First-principles data

diamond cubic Si in Fd-3m, no. 227, S-vacancy complex, charge +1, spin 1/2, about Cs symmetry, nucleus: Si with 4 Si at 2.35 to 2.36 Å, 3.81 Å from the atom with the most spin by r2SCAN on HSE06 geometries (remark: the isotropic part lacks core polarization) => ²⁹Si a_iso -27.8 MHz, axial spin-dipolar term b of the ²⁹Si A-tensor (A∥ = a_iso + 2b) -4.80 MHz